Crystal  Space group  Case  Theory  Remark  Result
AlAs  F$\bar{4}$3m  stretched along [100] with all other stress components relaxed to a constant 8 GPa hydrostatic pressure, stress and strain in excess of their hydrostatic values  RPBE  not checked against measurements; in r2SCAN an instability sets in before the peak  ideal tensile strength (first maximum of the true stress) 25.7 GPa; ε$_{eng}$ at peak tensile stress 28.9 %
perfect crystal of C11b MoSi2  -  loaded normal to the (101) plane at 0 K, laterally constrained and unsheared, in its minimal cell (no slip allowed)  RPBE  not checked against measurements  ideal tensile strength (maximum normal stress) 38.4 GPa